Relaxed structures from a DFT study of Au on Co's site at the basal ⟨a⟩ edge dislocation in Co (P63/mmc)

They can include metastable forms and reference structures, such as a clean host or a free molecule. Learned potentials proposed many of the starting structures, and made any amorphous part.

The defect in the dipole's cell (AuCo743, net moment 1233.2 μB), relaxed in RPBE with the first 504 atoms held:
744
Lattice="39.1538 0 0 0.0682 24.4975 2.1788 0 0 8.7151" pbc="T T T"
Co 9.427 5.296 0.511
Co 12.111 5.293 0.528
Co 4.012 5.225 0.642
Co 6.728 5.303 0.561
Co 14.832 5.261 0.603
Co 19.924 0.987 0.742
Co 1.569 1.085 0.725
Co 17.309 1.12 0.718
Co 4.181 1.202 0.7
Co 14.694 1.227 0.691
Co 6.795 1.272 0.68
Co 9.428 1.291 0.673
Co 12.07 1.279 0.676
Co 25.227 4.828 0.71
Co 27.77 4.785 0.712
Co 30.311 4.782 0.713
Co 32.853 4.818 0.712
Co 22.678 4.904 0.705
Co 35.397 4.888 0.71
Co 20.113 5.01 0.694
Co 37.952 4.985 0.704
Co 1.378 5.101 0.686
Co 17.511 5.135 0.667
Co 27.724 0.73 0.791
Co 25.126 0.775 0.777
Co 22.529 0.862 0.76
Co 5.88 9.446 0.857
Co 10.704 9.447 0.927
Co 8.297 9.457 0.914
Co 13.114 9.45 0.887
Co 8.098 3.301 1.234
Co 10.758 3.294 1.22
Co 2.815 3.167 1.345
Co 16.056 3.208 1.316
Co 5.452 3.277 1.287
Co 13.414 3.287 1.257
Co 29.032 2.748 1.447
Co 23.881 2.838 1.432
Co 26.457 2.773 1.443
Co 31.605 2.765 1.446
Co 34.178 2.823 1.438
Co 21.295 2.939 1.408
Co 36.756 2.914 1.421
Co 0.197 3.033 1.391
Co 18.688 3.068 1.37
Co 26.546 6.84 1.409
Co 29.05 6.818 1.407
Co 31.555 6.834 1.409
Co 24.046 6.899 1.417
Co 34.058 6.886 1.416
Co 21.556 6.989 1.432
Co 36.555 6.968 1.428
Co 39.034 7.077 1.449
Co 24.162 10.996 1.392
Co 21.711 11.099 1.433
Co 21.816 15.221 1.413
Co 19.091 7.109 1.463
Co 2.326 7.209 1.496
Co 16.668 7.256 1.538
Co 19.27 11.233 1.478
Co 16.831 11.371 1.524
Co 19.377 15.364 1.459
Co 16.923 15.485 1.489
Co 7.018 15.61 1.521
Co 9.498 15.634 1.53
Co 11.977 15.621 1.527
Co 14.454 15.571 1.511
Co 4.726 7.351 1.606
Co 4.603 11.448 1.552
Co 7.053 11.51 1.598
Co 9.497 11.519 1.625
Co 11.937 11.513 1.614
Co 14.385 11.471 1.573
Co 7.105 7.394 1.748
Co 14.284 7.38 1.679
Co 9.499 7.357 1.81
Co 11.901 7.366 1.789
Co 8.084 5.301 2.708
Co 10.768 5.293 2.689
Co 13.466 5.29 2.739
Co 2.685 5.163 2.847
Co 16.184 5.202 2.819
Co 5.364 5.279 2.782
Co 24.104 8.946 2.848
Co 26.58 8.887 2.831
Co 24.179 13.047 2.793
Co 21.736 13.16 2.842
Co 21.909 17.282 2.842
Co 23.828 0.813 2.948
Co 21.228 0.921 2.93
Co 0.264 1.021 2.915
Co 2.875 1.147 2.892
Co 18.617 1.054 2.909
Co 5.487 1.244 2.867
Co 16.001 1.18 2.883
Co 8.109 1.286 2.854
Co 10.75 1.288 2.852
Co 13.384 1.26 2.861
Co 26.499 4.802 2.89
Co 29.041 4.779 2.891
Co 31.582 4.795 2.891
Co 34.124 4.849 2.89
Co 23.953 4.862 2.887
Co 36.673 4.933 2.886
Co 0.084 5.042 2.875
Co 21.398 4.954 2.88
Co 18.818 5.07 2.862
Co 21.639 9.041 2.872
Co 19.189 9.169 2.905
Co 2.234 9.27 2.934
Co 19.297 13.301 2.887
Co 16.854 13.429 2.932
Co 19.474 17.422 2.902
Co 17 17.535 2.927
Co 14.507 17.618 2.94
Co 6.996 17.656 2.944
Co 9.501 17.681 2.947
Co 12.005 17.668 2.946
Co 17.234 21.588 2.938
Co 4.356 21.657 2.92
Co 6.929 21.723 2.91
Co 12.077 21.736 2.91
Co 14.652 21.68 2.919
Co 9.502 21.751 2.907
Co 26.424 0.747 2.964
Co 16.754 9.315 2.956
Co 4.665 9.403 2.997
Co 14.325 9.43 3.032
Co 4.591 13.5 2.958
Co 14.402 13.522 2.971
Co 7.047 13.562 2.987
Co 9.499 13.581 2.998
Co 11.949 13.57 2.994
Co 22.46 21.324 3.022
Co 19.834 21.465 2.972
Co 9.501 9.449 3.107
Co 7.091 9.462 3.068
Co 11.908 9.45 3.091
Co 6.774 3.299 3.437
Co 9.428 3.297 3.399
Co 12.088 3.293 3.412
Co 1.503 3.099 3.549
Co 17.375 3.14 3.523
Co 4.133 3.23 3.496
Co 14.736 3.26 3.465
Co 25.169 2.801 3.617
Co 27.744 2.755 3.625
Co 30.319 2.752 3.626
Co 32.892 2.789 3.622
Co 22.59 2.884 3.6
Co 35.466 2.864 3.609
Co 19.995 3.001 3.57
Co 38.051 2.971 3.586
Co 27.798 6.824 3.586
Co 30.302 6.821 3.586
Co 22.799 6.94 3.602
Co 25.295 6.865 3.591
Co 32.807 6.855 3.591
Co 35.308 6.923 3.6
Co 20.319 7.046 3.622
Co 37.798 7.02 3.615
Co 1.109 7.141 3.646
Co 22.936 11.042 3.591
Co 25.389 10.961 3.555
Co 20.49 11.164 3.634
Co 23.031 15.149 3.56
Co 20.598 15.294 3.617
Co 15.861 19.616 3.647
Co 5.689 19.667 3.643
Co 8.231 19.712 3.642
Co 10.772 19.718 3.642
Co 13.314 19.685 3.644
Co 21.213 23.411 3.63
Co 18.601 23.545 3.607
Co 3.012 23.633 3.595
Co 5.606 23.722 3.579
Co 13.402 23.739 3.573
Co 15.998 23.662 3.589
Co 8.2 23.768 3.565
Co 10.802 23.773 3.561
Co 17.873 7.18 3.671
Co 3.531 7.281 3.721
Co 18.051 11.304 3.68
Co 3.38 11.396 3.708
Co 15.61 11.429 3.727
Co 18.152 15.428 3.654
Co 15.69 15.533 3.68
Co 5.779 15.585 3.692
Co 8.258 15.627 3.706
Co 10.738 15.632 3.709
Co 13.216 15.601 3.699
Co 23.664 19.266 3.73
Co 21.01 19.397 3.677
Co 18.421 19.517 3.656
Co 23.829 23.294 3.657
Co 15.473 7.331 3.782
Co 5.828 11.487 3.755
Co 8.277 11.519 3.794
Co 10.717 11.517 3.803
Co 13.16 11.499 3.775
Co 5.916 7.396 3.861
Co 13.095 7.382 3.925
Co 8.299 7.373 3.97
Co 10.701 7.354 3.988
Co 6.728 5.302 4.919
Co 9.427 5.296 4.868
Co 12.111 5.294 4.886
Co 14.694 1.227 5.049
Co 6.795 1.272 5.037
Co 9.428 1.291 5.031
Co 12.07 1.279 5.034
Co 1.378 5.101 5.043
Co 17.511 5.135 5.024
Co 4.011 5.226 4.999
Co 14.831 5.261 4.96
Co 25.342 8.911 5.017
Co 27.82 8.871 5.004
Co 22.87 8.989 5.038
Co 22.956 13.097 4.997
Co 20.517 13.23 5.044
Co 23.109 17.205 4.966
Co 27.724 0.73 5.149
Co 25.126 0.775 5.135
Co 22.529 0.862 5.118
Co 19.924 0.987 5.099
Co 1.569 1.085 5.083
Co 17.309 1.12 5.075
Co 4.181 1.202 5.058
Co 25.227 4.828 5.067
Co 27.77 4.785 5.07
Co 30.311 4.782 5.07
Co 32.853 4.818 5.07
Co 22.678 4.904 5.063
Co 35.397 4.888 5.068
Co 20.113 5.01 5.052
Co 37.952 4.985 5.061
Co 20.412 9.102 5.065
Co 1.014 9.201 5.09
Co 17.97 9.241 5.106
Co 3.45 9.34 5.14
Co 18.077 13.368 5.088
Co 15.628 13.481 5.131
Co 20.697 17.355 5.057
Co 18.241 17.482 5.096
Co 5.744 17.63 5.119
Co 13.257 17.647 5.123
Co 15.755 17.58 5.113
Co 8.248 17.673 5.125
Co 10.753 17.679 5.126
Co 18.531 21.53 5.132
Co 15.941 21.639 5.106
Co 5.642 21.695 5.093
Co 8.215 21.742 5.087
Co 10.789 21.749 5.087
Co 13.364 21.713 5.092
Co 5.88 9.446 5.214
Co 15.539 9.382 5.171
Co 13.114 9.45 5.245
Co 5.819 13.536 5.153
Co 8.274 13.576 5.174
Co 10.724 13.579 5.176
Co 13.175 13.552 5.164
Co 23.78 21.263 5.231
Co 21.144 21.395 5.174
Co 10.704 9.447 5.285
Co 8.297 9.457 5.272
Co 5.452 3.278 5.645
Co 8.099 3.301 5.591
Co 10.759 3.294 5.577
Co 13.414 3.287 5.615
Co 0.197 3.033 5.748
Co 18.688 3.068 5.727
Co 2.815 3.167 5.703
Co 16.056 3.208 5.674
Co 24.162 10.996 5.749
Co 6.902 23.75 5.75
Co 9.5 23.775 5.739
Co 12.103 23.761 5.744
Co 29.031 2.748 5.805
Co 23.881 2.838 5.789
Co 26.457 2.773 5.801
Co 31.605 2.765 5.803
Co 34.178 2.823 5.795
Co 21.295 2.939 5.766
Co 36.756 2.914 5.778
Co 26.546 6.84 5.767
Co 29.05 6.818 5.765
Co 31.555 6.834 5.767
Co 24.046 6.899 5.774
Co 34.058 6.886 5.774
Co 21.556 6.989 5.789
Co 36.555 6.968 5.786
Co 19.091 7.109 5.82
Co 39.034 7.077 5.806
Co 21.711 11.099 5.791
Co 19.27 11.233 5.835
Co 21.816 15.221 5.771
Co 19.377 15.364 5.816
Co 16.923 15.485 5.847
Co 19.71 19.459 5.843
Co 17.138 19.57 5.829
Co 6.96 19.694 5.821
Co 9.501 19.72 5.82
Co 12.043 19.706 5.822
Co 14.587 19.655 5.824
Co 22.522 23.348 5.822
Co 25.137 23.254 5.847
Co 19.906 23.478 5.797
Co 17.298 23.608 5.777
Co 4.309 23.683 5.766
Co 14.7 23.706 5.76
Co 2.326 7.209 5.854
Co 16.668 7.256 5.895
Co 4.603 11.448 5.91
Co 16.831 11.371 5.882
Co 14.385 11.471 5.93
Co 7.018 15.61 5.879
Co 9.498 15.634 5.888
Co 11.977 15.621 5.884
Co 14.454 15.571 5.869
Co 22.325 19.331 5.877
Co 4.726 7.352 5.964
Co 14.284 7.38 6.036
Co 7.053 11.51 5.956
Co 9.497 11.519 5.982
Co 11.937 11.513 5.972
Co 7.105 7.393 6.106
Co 11.901 7.366 6.147
Co 9.498 7.357 6.167
Co 10.768 5.293 7.047
Co 5.364 5.28 7.14
Co 8.084 5.301 7.065
Co 13.467 5.29 7.097
Co 2.875 1.147 7.249
Co 5.487 1.244 7.225
Co 16.001 1.18 7.24
Co 8.109 1.286 7.211
Co 10.75 1.288 7.21
Co 13.385 1.26 7.218
Co 26.499 4.802 7.247
Co 29.041 4.779 7.249
Co 31.582 4.795 7.249
Co 34.124 4.849 7.248
Co 23.953 4.862 7.244
Co 36.673 4.933 7.244
Co 0.084 5.042 7.233
Co 21.398 4.954 7.237
Co 18.818 5.07 7.22
Co 2.685 5.163 7.205
Co 16.184 5.202 7.176
Co 24.104 8.946 7.205
Co 26.58 8.887 7.188
Co 21.639 9.041 7.229
Co 24.179 13.047 7.151
Co 21.736 13.16 7.199
Co 19.297 13.3 7.245
Co 21.909 17.282 7.2
Co 26.424 0.747 7.322
Co 23.828 0.813 7.305
Co 21.228 0.921 7.288
Co 0.264 1.021 7.273
Co 18.617 1.054 7.266
Co 19.189 9.169 7.262
Co 2.234 9.27 7.291
Co 16.754 9.314 7.314
Co 16.854 13.429 7.289
Co 4.591 13.5 7.315
Co 14.402 13.522 7.328
Co 7.047 13.562 7.345
Co 19.474 17.422 7.259
Co 17.001 17.535 7.285
Co 14.507 17.618 7.297
Co 6.996 17.656 7.302
Co 9.501 17.681 7.305
Co 12.005 17.668 7.304
Co 19.834 21.465 7.33
Co 17.234 21.588 7.296
Co 4.356 21.658 7.278
Co 6.929 21.723 7.268
Co 12.077 21.736 7.267
Co 14.652 21.68 7.276
Co 9.502 21.751 7.265
Co 4.665 9.403 7.354
Co 14.325 9.43 7.389
Co 7.091 9.461 7.426
Co 11.908 9.45 7.449
Co 9.499 13.581 7.356
Co 11.949 13.57 7.351
Co 22.461 21.324 7.38
Co 9.501 9.449 7.464
Co 6.773 3.299 7.794
Co 9.428 3.296 7.756
Co 12.088 3.293 7.769
Co 14.736 3.26 7.823
Co 19.995 3.001 7.927
Co 38.051 2.971 7.944
Co 1.503 3.099 7.906
Co 17.375 3.14 7.881
Co 4.133 3.23 7.853
Co 27.798 6.824 7.944
Co 30.302 6.821 7.944
Co 25.295 6.865 7.948
Co 32.807 6.855 7.948
Co 22.936 11.042 7.948
Co 25.389 10.961 7.912
Co 23.031 15.149 7.917
Co 5.605 23.722 7.937
Co 13.402 23.739 7.93
Co 15.998 23.662 7.947
Co 8.2 23.768 7.922
Co 10.802 23.773 7.919
Co 25.169 2.801 7.975
Co 27.744 2.755 7.982
Co 30.319 2.752 7.983
Co 32.892 2.789 7.979
Co 22.59 2.884 7.958
Co 35.466 2.864 7.967
Co 22.799 6.94 7.959
Co 35.308 6.923 7.958
Co 20.319 7.046 7.98
Co 37.798 7.02 7.973
Co 1.109 7.141 8.003
Co 17.873 7.18 8.028
Co 20.49 11.164 7.992
Co 18.051 11.304 8.037
Co 20.598 15.294 7.975
Co 18.152 15.428 8.011
Co 15.69 15.532 8.037
Co 5.779 15.585 8.049
Co 21.01 19.397 8.035
Co 18.421 19.517 8.013
Co 15.861 19.616 8.005
Co 5.689 19.667 8
Co 8.231 19.712 7.999
Co 10.772 19.718 8
Co 13.314 19.685 8.001
Co 23.829 23.294 8.014
Co 21.214 23.411 7.987
Co 18.601 23.545 7.965
Co 3.012 23.633 7.953
Co 3.531 7.281 8.078
Co 15.473 7.33 8.139
Co 3.38 11.396 8.066
Co 15.61 11.429 8.085
Co 5.828 11.487 8.112
Co 13.16 11.5 8.132
Co 8.258 15.627 8.063
Co 10.738 15.632 8.067
Co 13.216 15.601 8.056
Co 23.664 19.265 8.088
Co 5.916 7.397 8.218
Co 8.276 11.519 8.152
Co 10.717 11.517 8.16
Co 8.298 7.372 8.327
Co 10.701 7.354 8.346
Co 13.095 7.382 8.282
Co 23.109 17.205 9.323
Co 25.342 8.911 9.374
Co 27.82 8.871 9.362
Co 22.87 8.989 9.395
Co 20.412 9.102 9.423
Co 1.014 9.201 9.448
Co 22.956 13.097 9.354
Co 20.517 13.23 9.401
Co 18.077 13.368 9.446
Co 20.697 17.355 9.415
Co 5.642 21.695 9.45
Co 8.215 21.742 9.444
Co 10.789 21.749 9.444
Co 13.364 21.713 9.449
Co 17.97 9.241 9.464
Co 3.45 9.34 9.498
Co 15.539 9.382 9.529
Co 5.819 13.536 9.511
Co 15.628 13.481 9.489
Co 8.274 13.576 9.531
Co 10.724 13.579 9.534
Co 13.175 13.551 9.521
Co 18.241 17.482 9.453
Co 5.744 17.63 9.477
Co 13.257 17.647 9.48
Co 15.755 17.58 9.471
Co 8.248 17.673 9.482
Co 10.753 17.679 9.484
Co 21.144 21.395 9.532
Co 18.531 21.53 9.49
Co 15.941 21.639 9.463
Co 23.78 21.263 9.588
Co 17.298 23.608 10.134
Co 4.309 23.683 10.124
Co 6.902 23.75 10.108
Co 14.7 23.706 10.117
Co 9.5 23.776 10.097
Co 12.103 23.761 10.102
Co 22.325 19.33 10.234
Co 19.71 19.459 10.2
Co 17.138 19.57 10.187
Co 6.96 19.694 10.178
Co 9.501 19.72 10.178
Co 12.043 19.706 10.179
Co 14.587 19.655 10.181
Co 22.522 23.348 10.18
Co 25.137 23.254 10.204
Co 19.906 23.478 10.154
Co 38.118 0.96 0.745
Co 30.323 0.733 0.793
Co 32.922 0.765 0.78
Co 35.518 0.846 0.764
Co 24.244 15.087 1.342
Co 26.615 10.936 1.365
Co 29.065 10.916 1.356
Co 31.517 10.922 1.362
Co 33.973 10.972 1.383
Co 36.428 11.062 1.424
Co 36.35 15.174 1.399
Co 38.785 15.324 1.449
Co 38.874 11.193 1.464
Co 2.16 11.331 1.507
Co 2.081 15.452 1.481
Co 4.544 15.548 1.504
Co 29.026 17.149 2.542
Co 26.649 17.125 2.584
Co 31.35 17.076 2.593
Co 26.625 12.989 2.748
Co 29.064 12.974 2.729
Co 31.507 12.982 2.745
Co 24.289 17.135 2.714
Au 33.848 17.21 2.705
Co 29.058 8.863 2.824
Co 31.538 8.878 2.829
Co 34.017 8.929 2.845
Co 33.967 13.007 2.785
Co 36.416 13.124 2.831
Co 36.361 17.226 2.826
Co 36.817 0.9 2.936
Co 36.49 9.015 2.866
Co 38.946 9.132 2.893
Co 38.856 13.257 2.874
Co 2.143 13.393 2.916
Co 38.725 17.388 2.895
Co 2.023 17.506 2.92
Co 4.5 17.596 2.935
Co 1.777 21.559 2.941
Co 29.023 0.724 2.972
Co 31.624 0.744 2.967
Co 34.219 0.799 2.953
Co 35.726 21.331 3.016
Co 38.336 21.438 2.976
Co 25.099 21.222 3.081
Co 27.748 21.205 3.126
Co 30.414 21.197 3.127
Co 33.05 21.248 3.097
Co 27.863 15.047 3.435
Co 30.265 15.03 3.439
Co 27.84 10.921 3.538
Co 30.29 10.917 3.536
Co 32.685 14.996 3.485
Co 25.454 15.052 3.486
Co 32.743 10.943 3.55
Co 35.203 11.012 3.583
Co 37.654 11.127 3.624
Co 35.149 15.086 3.563
Co 37.578 15.245 3.611
Co 0.86 15.39 3.646
Co 3.147 19.591 3.648
Co 36.965 23.397 3.639
Co 0.414 23.513 3.614
Co 0.942 11.262 3.665
Co 3.313 15.504 3.673
Co 37.16 19.374 3.682
Co 0.592 19.489 3.657
Co 26.446 23.228 3.676
Co 29.082 23.208 3.681
Co 31.712 23.234 3.677
Co 34.348 23.287 3.66
Co 26.385 19.206 3.812
Co 29.079 19.205 3.842
Co 31.774 19.179 3.806
Co 34.535 19.393 3.779
Co 27.855 17.138 4.733
Co 30.244 17.131 4.744
Co 25.479 17.111 4.82
Co 25.403 13.01 4.948
Co 27.847 12.98 4.913
Co 30.285 12.968 4.914
Co 32.734 12.993 4.947
Co 32.607 17.055 4.901
Co 30.298 8.867 5.004
Co 32.778 8.899 5.016
Co 35.254 8.966 5.035
Co 35.191 13.067 4.989
Co 37.634 13.189 5.034
Co 35.073 17.214 4.978
Co 37.487 17.322 5.045
Co 30.323 0.729 5.149
Co 32.923 0.767 5.139
Co 35.518 0.844 5.124
Co 38.117 0.957 5.104
Co 37.72 9.071 5.057
Co 0.92 13.328 5.075
Co 3.366 13.451 5.116
Co 0.778 17.45 5.089
Co 3.254 17.554 5.108
Co 0.48 21.5 5.136
Co 3.068 21.612 5.108
Co 37.025 21.373 5.176
Co 26.421 21.208 5.286
Co 29.076 21.204 5.308
Co 31.741 21.193 5.287
Co 34.385 21.277 5.263
Co 26.661 15.045 5.635
Co 29.065 15.045 5.608
Co 31.472 15.02 5.641
Co 26.614 10.936 5.723
Co 29.063 10.915 5.715
Co 31.516 10.926 5.721
Co 33.973 10.972 5.742
Co 24.243 15.087 5.701
Co 33.914 15.056 5.692
Co 36.428 11.065 5.78
Co 38.875 11.195 5.823
Co 36.346 15.192 5.753
Co 38.785 15.326 5.807
Co 2.081 15.452 5.839
Co 38.456 19.431 5.846
Co 1.871 19.542 5.83
Co 4.419 19.633 5.824
Co 33.024 23.251 5.846
Co 35.658 23.335 5.828
Co 38.267 23.449 5.806
Co 1.714 23.575 5.784
Co 2.161 11.331 5.865
Co 4.544 15.548 5.862
Co 35.848 19.322 5.896
Co 27.763 23.215 5.859
Co 30.403 23.211 5.857
Co 25.024 19.219 5.951
Co 27.733 19.205 6.013
Co 30.413 19.204 6.003
Co 33.135 19.199 5.953
Co 26.669 17.123 6.941
Co 29.062 17.142 6.905
Co 31.458 17.127 6.957
Co 26.627 12.989 7.106
Co 29.068 12.977 7.088
Co 31.511 12.975 7.108
Co 33.96 13.018 7.145
Co 24.295 17.137 7.071
Co 33.863 17.096 7.058
Co 29.058 8.864 7.181
Co 31.537 8.877 7.187
Co 34.017 8.929 7.203
Co 36.489 9.014 7.224
Co 36.415 13.122 7.186
Co 38.854 13.262 7.233
Co 36.274 17.252 7.168
Co 38.701 17.387 7.246
Co 29.021 0.729 7.329
Co 31.623 0.742 7.323
Co 34.22 0.8 7.308
Co 36.818 0.9 7.291
Co 38.947 9.132 7.251
Co 2.142 13.394 7.274
Co 2.012 17.506 7.278
Co 4.499 17.596 7.292
Co 38.331 21.433 7.334
Co 1.776 21.558 7.299
Co 25.099 21.223 7.438
Co 33.059 21.213 7.448
Co 35.709 21.307 7.392
Co 27.746 21.207 7.482
Co 30.396 21.211 7.476
Co 27.867 15.048 7.794
Co 30.273 15.041 7.793
Co 32.689 15.049 7.831
Co 25.456 15.053 7.842
Co 27.84 10.922 7.896
Co 30.289 10.916 7.894
Co 32.744 10.942 7.907
Co 35.201 11.014 7.937
Co 35.129 15.101 7.886
Co 37.652 11.127 7.98
Co 0.941 11.263 8.021
Co 37.561 15.255 7.962
Co 0.853 15.393 8.003
Co 3.31 15.505 8.029
Co 37.153 19.366 8.042
Co 0.588 19.486 8.015
Co 3.146 19.591 8.005
Co 26.446 23.229 8.033
Co 29.081 23.213 8.041
Co 31.72 23.228 8.03
Co 34.34 23.282 8.01
Co 36.959 23.385 7.995
Co 0.413 23.511 7.973
Co 34.483 19.24 8.088
Co 26.383 19.205 8.167
Co 29.064 19.207 8.199
Co 31.733 19.224 8.152
Co 27.861 17.141 9.088
Co 30.257 17.128 9.091
Co 32.654 17.158 9.133
Co 25.48 17.111 9.174
Co 35.107 17.144 9.223
Co 25.404 13.011 9.306
Co 27.848 12.983 9.271
Co 30.287 12.973 9.272
Co 32.736 12.993 9.3
Co 35.193 13.062 9.342
Co 30.298 8.866 9.361
Co 32.778 8.897 9.373
Co 35.255 8.967 9.391
Co 37.72 9.069 9.415
Co 37.636 13.188 9.388
Co 0.921 13.33 9.432
Co 37.494 17.32 9.393
Co 0.78 17.449 9.444
Co 3.367 13.451 9.474
Co 3.254 17.554 9.464
Co 37.024 21.363 9.537
Co 0.479 21.497 9.493
Co 3.068 21.612 9.465
Co 26.42 21.208 9.643
Co 31.705 21.239 9.637
Co 34.4 21.266 9.588
Co 29.073 21.208 9.668
Co 26.665 15.046 9.991
Co 29.075 15.049 9.967
Co 31.487 15.036 9.976
Co 33.909 15.023 10.015
Co 1.713 23.575 10.14
Co 35.833 19.291 10.238
Co 38.453 19.427 10.204
Co 1.871 19.541 10.187
Co 4.419 19.633 10.181
Co 27.76 23.216 10.217
Co 30.393 23.226 10.222
Co 33.035 23.25 10.203
Co 35.655 23.341 10.18
Co 38.263 23.447 10.161
Co 25.024 19.217 10.31
Co 33.071 19.353 10.25
Co 27.727 19.208 10.371
Co 30.4 19.204 10.366
